DFT results

Crystal & Case & Theory & Remark & Shortest cell edge in the pseudocubic setting [angstrom] & Pseudocubic lattice parameter b$_{pc}$, with a$_{pc}$ ≤ b$_{pc}$ ≤ c$_{pc}$ [angstrom] & Longest edge of the pseudocubic cell [angstrom] \\
\hline
tetragonal (P42/nmc) Hf$_{0.5}$Zr$_{0.5}$O$_2$ co-doped with 3.12 at.% Mg and 6.25 at.% Ta (cation basis) & stress-free, one quasi-random Zr15Hf14Ta2MgO64 cell & DFT (PBEsol) & not checked against measurements; the tetragonal cell is distorted, and is tetragonal only on average & 5.060 & 5.061 & 5.177 \\